Simulation summary

Task: estimate the SCAN+rVV10 result for Al$_{2}$NP (space group R3m, #160) (-1.2% (0001) biaxial strain).
Answer: V/N 14.6 Å³/atom

Q: What does PET-OMAD-S (machine-learned potential) give for TiMoN$_{2}$ (space group P$\bar{6}$, #174)?
A: The c$_{44}$ is 159.5 GPa, the Poisson's ratio (Voigt–Reuss–Hill average) is 0.280, the polycrystalline longitudinal sound velocity is 8.255 km/s, the polycrystalline transverse sound velocity is 4.562 km/s and the Debye temperature derived from elastic moduli is 695.3 K.